Calculated properties

MoO3-II (P21/m), free-standing 2D crystal, number of layers: 1 / rev-vdW-DF2 / electron band mass 0.60 m_e
Ge2SiSn (Pm), aluminum-for-silicon substitution (Al(Si)) (site 1 of 3), 1-in-6 replacement / PBE / a 7.243 Å / cell parameter along the b axis 4.179 Å / lattice parameter c 10.30 Å / ⟨dNN⟩ (dopant site, 4-fold coordination) 2.509 Å / change in cell volume per atom 0.637 %
BiO3Ti (P4mm) / PBE / mean density of states in a window of roughly ±0.4 eV centred on EF 0.507 states/eV per atom
Pb3SSe2 (Immm), (010) surface plane, 12.1 Å thick film / r²SCAN / avg. NN distance rNN 2.808 Å / distance between the top and bottom atomic planes of the slab 9.175 Å / minimum atomic pair distance r_min 2.714 Å